First-principles data

Q: What does r2SCAN+rVV10 give for Al2SbF (P-6m2)?
A: The density of electronic states g(E) within roughly 0.2 eV on either side of the Fermi level is 0.387 states/eV per atom.